Calculated properties

[DFT-PBEsol] Ca₃MgN₆Nb₂ (P1): directional harmonic mean hole mass ⟨1/mh*⟩⁻¹ = 0.628 m₀, Hill shear modulus = 47.23 GPa, Hill-averaged Young's modulus = 124.2 GPa, maximum phonon frequency at Γ (simulation cell) = 775.2 cm^-1, mixing energy relative to Ca₂NbN₃ and Mg₂NbN₃ in the C2/c structure = 24.71 meV atom⁻¹, νH = 0.315
[DFT-PBEsol] LaPSeSr (R3m), neutral vacant P site, 28-atom cell: avg. 1NN radial relaxation around the defect (+ outward, − inward) = 0.113 Å, maximum displacement of a host atom from its unrelaxed position = 0.148 Å
[PBEsol+SOC] As₂Np(100) (P4/nmm), 3.9 Å film: calculated VBM–CBM gap = 0.0 eV
[DFT-r2SCAN] Pt₃Rh₂(101) (I4/mmm), 8.1 Å film: density of electronic states g(E) within roughly 0.2 eV on either side of the Fermi level = 1.803 states/eV per atom
[DFT-PBEsol] Ag₂Mo₃O₁₆Te₃ (C2), neutral vacant O site (site 3 of 8), 24-atom cell, from the pure elements: E_form = 2.9 eV
[DFT-r2SCAN] Ga₃PdSc₄ (Pmm2), Sc-site Hf (next to 7 Ga), 1 in 16: substitution energy E_sub = 0.5 eV
[DFT-HSE06] BaCaLa(100) (P4/nmm), 3.9 Å film (remark: doubtful: it includes the strain energy of another functional's geometry): surface formation energy = 0.5 J/m²
[OFR2] Ir₃RhTa₁₂ (Fm3̄) (remark: doubtful: it includes the strain energy of another functional's geometry): mixing energy relative to Ta₃Ir and Ta₃Rh in the Pm3̄n structure = 0.188 meV atom⁻¹